First-principles data

transition-state theory on r2SCAN+rVV10 run on bare Ru(0001), reaction Ru(EtCp)2 → C14H17Ru* + H* (by C-H scission; Ru(EtCp)2 = bis(ethylcyclopentadienyl)ruthenium) at a full inhibitor layer of butanal (bound by butanal → C4H7O* + ½ H2; 3.8 per nm²), 1.57 nm² cell, gas at 10 Pa (remark: not checked against measurements; assumes that the H is carried off; the inhibitors move aside, over an unknown barrier; with estimated vibrations) finished: log10 of the net rate per site in s⁻¹, ignoring competing reactions (150 °C) = -8.2, log10 of the net rate per site in s⁻¹, ignoring competing reactions (250 °C) = -7.0, log10 of the net rate per site in s⁻¹, ignoring competing reactions (350 °C) = -6.1
GGA-PBEsol run on yttrium-doped Hf0.5Zr0.5O2 in the polar Pca2_1 phase, Y on 6.25% of cation sites with compensating V_O on 1.56% of O sites, (111) film, +3% biaxial strain, Hf15Zr15Y2O63 SQS cell, homogeneous polarization switching via the tetragonal phase (remark: not checked against measurements; the tetragonal structure is distorted) finished: switching barrier = 12.5 meV per formula unit, energy of the reversed state relative to the start, with the dopants left in place = 7.3 meV per formula unit, spontaneous polarization (half the charge switched along c) = 38.4 μC/cm²
r2SCAN+rVV10 run on Si(OEt)4 adsorbed on bare CoSi2(111), ending in a Si-Co-Si trilayer, not dissociated, surface concentration 0.91E14 cm-2 finished: net Bader charge on the adsorbate = -1.09 e, work function change on adsorption = -2.01 eV
r2SCAN + dilute-defect thermodynamics run on cubic Al2Ca in Fd-3m, V_Al defect (remark: this method missed its lab check on diffusion in compounds) finished: effective (Arrhenius) formation energy at 300 °C (stoichiometric crystal) = 1.34 eV, effective (Arrhenius) formation energy at 300 °C (0.2 at.% excess Al) = 1.79 eV, effective (Arrhenius) formation energy at 300 °C (0.2 at.% excess Ca) = 0.68 eV
r²SCAN run on (1 0 11)/[010] STGB in C11b MoSi2 (remark: not checked against measurements) finished: grain boundary energy = 2.249 J/m², excess volume per area = 0.35 Å
ωB97M-V//ωB97X-D3(BJ) run on gas-phase DI channel e⁻ + CoOBr2 → 2e⁻ + CoBr2⁺ + O (remark: not checked against measurements; unsure, as CCSD(T) disagrees; a ground state's spin is unsure) finished: thermochemical threshold energy at 0 K = 11.82 eV
r2SCAN-D4//ωB97X-D3(BJ) run on gaseous Fe(CO)(NO), name: carbonyl(nitrosyl)iron (remark: not checked against measurements; a ground state's spin is unsure) finished: adiabatic ionization energy = 7.57 eV
HSE06 on r2SCAN+rVV10 geometries run on R-type MoS2 homobilayer with AbA BcB stacking, out-of-plane pressure of 8 GPa, stacking labeled bottom to top, anions in uppercase (remark: not checked against measurements) finished: valence band maximum relative to the vacuum above (at Γ) = -5.508 eV, share of the valence band maximum on layer 1 from the bottom = 46 %, share of the valence band maximum on layer 2 from the bottom = 55 %, conduction band minimum relative to the vacuum above (at K) = -4.442 eV, share of the conduction band minimum on layer 1 from the bottom = 100 %, share of the conduction band minimum on layer 2 from the bottom = 0.00 %
HSE06 on r2SCAN geometries run on amorphous phase of In-Ga-Zn-O with 2:2:1 cation stoichiometry, In atom (with a share of the trapped electrons; neighbours O at 2.17, 2.18, 2.23, 2.27 and 2.60 Å; nearest metal Ga at 2.61 Å; 3.3 Å from the defect) at interstitial H (charge -1; as a hydroxyl; nearest metals Ga at 2.3 Å, In at 2.6 Å, In at 2.7 Å, Ga at 2.7 Å and In at 2.9 Å) (remark: such values missed their lab check, which had only other elements; a learned potential made the glass; the structure isn't a minimum in HSE06; metals trap two of the electrons, and in HSE06 such forms are almost never as stable as charge +1) finished: quadrupole coupling C_Q of ¹¹⁵In = -189 MHz, field-gradient asymmetry η = 0.59
HSE06 run on wurtzite GaN with Sc on 45.8% of the cation sites, stress-free, one quasi-random Ga26Sc22N48 cell (remark: not checked against measurements) finished: static permittivity perpendicular to c (at fixed strain) = 10.57, static permittivity along c (at fixed strain) = 13.75
LAK on r2SCAN geometries run on amorphous InGaZnO4 of low density (5.53 g/cm³), Ga atom (neighbours O at 1.82, 1.83 and 1.87 Å; H at 1.62 Å; nearest metal Ga at 3.05 Å; 1.62 Å from the defect) at an O vacancy holding one H (charge -1; as H on metal; the missing O was bonded to 1 In, 1 Ga and 1 Zn; nearest metals Ga at 1.8 Å, Zn at 1.9 Å, In at 2.6 Å, Ga at 2.8 Å and Ga at 3.4 Å) (remark: such values missed their lab check; a learned potential made the glass; metals trap two of the electrons, and in HSE06 such forms are almost never as stable as charge +1) finished: quadrupole coupling C_Q of ⁷¹Ga = 10.9 MHz, field-gradient asymmetry η = 0.35
PBEsol on HSE06 geometries run on 4H-SiC in P6_3mc, Fe_Si defect, 4H polytype, charge -1, spin 5/2, on the hexagonal site of Si, about C3v symmetry, nucleus: Fe with 4 C at 2.00 to 2.01 Å, part of the defect and with the most spin (remark: transition-metal guests' couplings missed their lab check; the orbital term is left out, and may be large) finished: isotropic ⁵⁷Fe hyperfine coupling a = -7.34 MHz, axial ⁵⁷Fe hyperfine coupling b (A∥ = a + 2b) = 0.01 MHz